DFT results

Crystal & Symmetry & System & Theory & Remark & Result \\
\hline
tetragonal NdAg2Si2 & I4/mmm & - & r²SCAN & - & calculated density 7.23 g/cm³; decomposition energy (negative if stable) -27 meV/atom; density of states at the Fermi level 0.22 per eV per atom \\
orthorhombic Ca3Ge2O7 & Cmc21 & temperature: 300, grain: 20, mass of: Ge, mass: 118.7 & Boltzmann equation in r2SCAN, with Ge's mass set to 118.7 & - & direction-averaged κ_L (20 nm grains, 300 K, r²SCAN phonon BTE, one element's mass changed) 2.63 W/m·K \\
SrCaMg & P4/nmm & - & r2SCAN+rVV10 & - & E_f -0.04 eV atom⁻¹ \\
rhombohedral MgZrO3 & R3c & temperature: 300 & PBEsol & - & κ_lat,c (300 K, BTE, PBEsol) 10.27 W/m·K \\
Ba3Ge2N2 & P21/m & (101) surface & r²SCAN & - & surface energy σ 0.66 J/m² \\
Li5CuAl2 & Pbam & - & r2SCAN with the coupling to phonons & - & r2SCAN electronic specific heat coefficient γ, including any spin-orbit correction 9.40 mJ/(mol K²) \\
rhombohedral ZnAlAsS & R3m & carriers: holes & HSE06 with spin-orbit coupling where it matters, averaged at 300 K, over all directions & - & direction-averaged hole mass from HSE06 0.45 mₑ \\
BiInTe & P-3m1 & temperature: 300 & Boltzmann equation in the hybrid HSE06+D3 & relaxed again to a c axis 6% shorter than its try's & HSE06-BTE average phonon linewidth normalized by frequency at 300 K 1.18 %; ratio of coherences' conductivity κ_C to total lattice thermal conductivity at 300 K (Boltzmann equation, HSE06) 1.40 % \\
orthorhombic InGa2N3 & Cmc21 & - & Boltzmann equation in r2SCAN & - & Wigner coherence term as a fraction of the total lattice thermal conductivity at 300 K (r2SCAN, Boltzmann transport) 0.18 %; max-to-min anisotropy ratio of the phonon thermal conductivity at 300 K from r²SCAN BTE calculations 1.10; lattice contribution to the thermal conductivity along the least conducting axis at 300 K, calculated by solving the BTE with the r²SCAN functional 62.91 W/m·K; average relative linewidth ⟨Γ/ω⟩ at 300 K from the r2SCAN phonon Boltzmann equation 0.26 %; r2SCAN direction-averaged lattice thermal conductivity κ_L at 300 K 66.4 W/m·K \\
wurtzite-stannite Cu2CdGeS4 & Pmn21 & - & AMSET without the carriers' screening of phonons (r2SCAN's bands fitted to HSE06's, with spin-orbit coupling) & - & electron mobility at 300 K (AMSET) 405 cm² V⁻¹ s⁻¹; maximum n-type power factor at 300 K (AMSET) 4.2 μW/(cm K²); AMSET thermopower at n = 10¹⁹ cm⁻³ and T = 300 K -119 μV K⁻¹; maximum n-type thermoelectric figure of merit at 300 K for an assumed κ_L 0.11; AMSET-calculated n-type mobility at 300 K along the axis with the second-highest mobility 391 cm² V⁻¹ s⁻¹; polar optical phonon scattering rate of electrons in the pure crystal at 300 K 20.6 per ps \\
Cu2BS3 & Cmc21 & - & r²SCAN & - & calculated density 4.26 g/cm³; decomposition energy (negative if stable) 18 meV/atom; cohesion energy 4.21 eV atom⁻¹; density of states at the Fermi level 0.66 per eV per atom \\
hexagonal Ti3C2As & P63/mmc & - & isotropic Eliashberg theory in r2SCAN & - & superconducting critical temperature T_c (isotropic Migdal–Eliashberg, r2SCAN, with any spin–orbit coupling correction) 13.4 K \\